Simulation summary

| compound | case | method | remark | H-N distance of the bond formed in the reaction, in the product geometry [Å] | N-Si distance of the bond formed in the reaction, in the product geometry [Å] |
|---|---|---|---|---|---|
| a-Si$_{3}$N$_{4}$ with an areal density of 4.3 per nm² for NH$_{2}$ and 4.3 per nm² for NH | reaction aniline → NHPh* + H* (by N-H scission, opening one of the surface's Si-N bonds), 1.16 nm² cell | r2SCAN+rVV10 | its edge-sharing tetrahedra may be unusually reactive; one patch of a glass that a learned potential made; the slab has a lower form | 1.01 | 1.76 |